Simulation summary

Sr2MgN6C6O6 (R-3) | DFT (PBEsol) | elastic stiffness constant C13 27.46 GPa | elastic stiffness constant C33 81.68 GPa | elastic stiffness constant C44 15.25 GPa | Voigt-Reuss-Hill Poisson ratio ν_VRH 0.275 | polycrystalline P-wave velocity 5.940 km s⁻¹ | transverse sound velocity vt of the polycrystalline aggregate 3.309 km s⁻¹
Cd2MnI5Cl (Cm), uniaxial strain ∥ [100]: +1.5% | DSH | maximum atom-resolved spin moment 4.699 Bohr magnetons